Calculated properties

## monoclinic ordered SrGeSe0.25S1.75 (P21)
r2SCAN+rVV10 results
change of the mean refractive index with pressure: 44.45 10⁻³ per GPa
largest stress-optic coefficient: 44.65 per TPa
largest acousto-optic figure of merit for longitudinal sound: 172.54 10⁻¹⁵ s³/kg
largest Brillouin figure n⁷p²/ρv: 9128 10⁻⁹ m² s/kg